monoclinic Mo2 O9 Zn3 (P2<sub>1</sub>/m) was studied in HSE06, where its computed minimum direct energy gap equals 4.57 eV and its computed band gap with SOC equals 4.49 eV.
Zr2PdPt (Amm2) was studied in r2SCAN, where its plasma frequency equals 3.59 eV, its rms band velocity at the Fermi level equals 4.83 ×10⁵ m/s, its bulk resistivity × electron mean free path equals 19.2 ×10⁻¹⁶ Ω m², its smallest principal plasma frequency equals 3.26 eV, its ħω_p (max) equals 4.15 eV and its best-axis ρλ equals 14.2 ×10⁻¹⁶ Ω m².
orthorhombic Al1 Ga1 Ir2 Mn2 Ti2 (C222) was studied in r2SCAN, where its elastic modulus c<sub>44</sub> equals 128 GPa, its elastic modulus c<sub>55</sub> equals 117 GPa and its elastic modulus c<sub>66</sub> equals 117 GPa.
Ag2Al2TeSe3 (C2) was studied in r2SCAN+rVV10, where its average QTAIM charge of Ag equals 0.30 e, its average QTAIM charge of Al equals 2.18 e, its average QTAIM charge of Te equals -1.09 e and its average QTAIM charge of Se equals -1.29 e.
Y3Cu (Pnma) was studied in r2SCAN, where its resistivity × MFP, worst axis equals 48.8 ×10⁻¹⁶ Ω m² and its spin polarization P of the electric current equals -5 %.
Within r2SCAN+rVV10, La5AgBi3 (P63/mcm) is found to have a bismuth 6s occupation number per atom of 1.6, a bismuth 6s band centre (filled states only, Fermi level at zero) of -10.88 eV, a bismuth 6p occupation number per atom of 3.6 and a bismuth 6p band centre (filled states only, Fermi level at zero) of -2.45 eV.
Within r2SCAN+rVV10 shifted to the HSE06 gap, C34H26F2N10O4Pd (P-1) is found to have a computed blueshift of the absorption onset from the bandgap of 0.04 eV, an energy at which direct absorption first reaches 10 per micrometre of 2.29 eV, a direct contribution to the absorption coefficient at 589 nm of 0.00 per μm and a limiting efficiency of a 0.5-micrometre-thick solar cell based on the direct absorption spectrum of 18.9 %.
Within r2SCAN, orthorhombic Cu14 Ga1 Zn1 (Amm2) is found to have a shortest Cu–Cu distance of 2.52 Å, a Cu–Ga nearest-neighbor distance of 2.54 Å and a Cu–Zn nearest-neighbor distance of 2.54 Å.